DFT results

bismuth iridate pyrochlore / r²SCAN / bulk modulus B$_0$: 205 GPa